Computed values

- hexagonal Ga1 Ti1 Zn1 (11-20) [P63/mmc], 8.4 Å film: r²SCAN mean nearest-neighbour distance 2.574 Å, film thickness measured between the outermost atomic centers 6.754 Å, minimum atomic pair distance r_min 2.388 Å
- TlAlPo2 [I4/mcm], (101) surface, 10.7 Å film: HSE mean nearest-neighbour distance 2.842 Å, film thickness measured between the outermost atomic centers 9.602 Å, minimum atomic pair distance r_min 2.564 Å
- rhombohedral C1 Hf6 Sn1 (11-20) [R-3], 8.5 Å film: r²SCAN mean nearest-neighbour distance 2.296 Å, film thickness measured between the outermost atomic centers 7.428 Å, minimum atomic pair distance r_min 2.100 Å
- tetragonal F5 Na1 O1 Rb2 Zr1 (1 0 0) [I4mm], 6.1 Å film: r²SCAN mean nearest-neighbour distance 2.214 Å, film thickness measured between the outermost atomic centers 5.496 Å, minimum atomic pair distance r_min 1.881 Å
- Zn5S3Se2 [Imm2], (100) surface, 5.8 Å film: r²SCAN mean nearest-neighbour distance 2.306 Å, film thickness measured between the outermost atomic centers 4.271 Å, minimum atomic pair distance r_min 2.253 Å
- orthorhombic Ca3 Cu2 O5 (0 1 0) [Immm], 5.7 Å film: r²SCAN mean nearest-neighbour distance 2.037 Å, film thickness measured between the outermost atomic centers 4.103 Å, minimum atomic pair distance r_min 1.866 Å
- orthorhombic Al6 Ir5 Rh1 (0 1 0) [Cmmm], 19.0 Å film: r²SCAN mean nearest-neighbour distance 2.543 Å, film thickness measured between the outermost atomic centers 17.18 Å, minimum atomic pair distance r_min 2.476 Å
- CoVO4 [C2/m], (001) surface, 11.8 Å film: r²SCAN mean nearest-neighbour distance 1.757 Å, film thickness measured between the outermost atomic centers 10.21 Å, minimum atomic pair distance r_min 1.635 Å